gaseous MoO2Cl(OtBu)⁺, doublet, cation of: (tert-butoxo)chlorodioxomolybdenum; ωB97X-D3(BJ); max. bond angle O-Mo-O: 108 degrees